| Compound | Functional | Remark | Result |
|---|---|---|---|
| C diffusion along the Σ5 (310)[001] symmetric tilt grain boundary in fcc Cu | RPBE | the same calculation in r2SCAN missed its lab check | Ea along [001], with any defect formation energy included 0.63 eV; Ea along [1-30], with any defect formation energy included 0.97 eV; minimum activation energy over directions, referenced to bulk diffusion -0.42 eV; activation enthalpy of s·δ·Dgb relative to volume diffusion, lowest-energy direction -1.15 eV |
| Cl diffusion along the Ir Σ5(001) twist GB (fcc) | RPBE | the same calculation in r2SCAN missed its lab check | Ea along [310], with any defect formation energy included 2.25 eV; Ea along [-130], with any defect formation energy included 2.25 eV |